First-principles data

formula & system & functional & quadrupole coupling eQVzz/h of ⁶⁹Ga [MHz] & net spin on the atom (in its Voronoi cell) [electrons] \\
\hline
hexagonal gallium(III) nitride & pair made of Sc replacing Ga and a N vacancy defect, charge +2, spin 1/2, about Cs symmetry, nucleus: Ga with 4 N at 1.93 to 2.00 Å, 5.52 Å from the atom with the most spin, mean of 2 alike & r2SCAN on HSE06 geometries & 15.0 & 0.005 \\